With r2SCAN meta-GGA, we obtain for Y2CoGa8 (space group P4/mmm) a bulk modulus K of 86 GPa.